Simulation summary

According to HSE06 on r2SCAN+rVV10 geometries, tetragonal (P42/nmc) ZrO2 with Ba on 3.12% of the cation sites and compensating vacancies on 1.56% of the O sites (clamped to the polar phase's (001) plane at -3% biaxial strain, in its own lowest orientation, one quasi-random Zr31BaO63 cell) (remark: the same calculation in r2SCAN+rVV10 missed its lab check) has an energy relative to the polar Pca21 film of 5.1 meV per formula unit.

According to hybrid DFT (HSE06), Sn on Al's site in InAl7N8 (Cm) (an ordered alloy, on the 2a site with 4 N neighbours at a mean 1.91 Å) (remark: a lower state may be missing; a further charge may be stable; this method missed its lab check) has a highest stable charge of 1 e and a lowest stable charge of -1 e.

According to LDA on r2SCAN+rVV10 geometries, a w-Al0.67Sc0.33N(0001) capacitor (Pt(111) electrodes, shorted, V = 0) (8 cation planes thick, ordered alloy with zigzag chains of the rarer cation, fcc Pt strained to fit the film, single domain, with 1 N added for each outermost cation at its top interface, polarized toward the top interface) (remark: the same calculation in HSE06 missed its lab check) has an electron barrier (interface that the polarization points away from) of 1.42 eV, an electron barrier (interface that the polarization points toward) of 1.41 eV, a hole barrier (interface that the polarization points away from) of 1.28 eV and a hole barrier (interface that the polarization points toward) of 1.29 eV.

At the RPBE ΔSCF on r2SCAN+rVV10 geometries level, an O atom (bonded to 3 Mo of the surface) of the adsorbed product of the step OH* → O* + H* (earlier: OH is adsorbed alone) on Mo(110) (clean surface) (areal coverage of 0.89 per square nanometer) (remark: the product may have lower forms) shows a core-level O 1s binding energy (from the Fermi level, calibrated to one measured line) of 530.34 eV.